the Rh2Sn/Ge (110) metal-semiconductor junction was studied in r2SCAN with HSE06 band edges (remark: this method failed its lab check), where its Schottky barrier Φn equals 0.63 eV and its Schottky barrier Φp equals 0.02 eV. Within r2SCAN+rVV10 with HSE06 band edges, Tl (0001)/AlF3 (01−12) (rhombohedral trifluoride structure) is found to have a Schottky barrier Φn of 1.32 eV. MoPt2Si3 on ZnTe(110) was studied in r2SCAN with HSE06 band edges (remark: this method failed its lab check), where its Schottky barrier Φn equals 1.30 eV and its Schottky barrier Φp equals 0.66 eV. the interface between a-BO1.29N0.14 and 4H-SiC was studied in r2SCAN with hybrid band edges (remark: a learned potential made the glass; this method failed a lab check: barrier for electrons), where its conduction-band edge of BO1.29N0.14 above that of 4H-SiC equals 3.35 eV.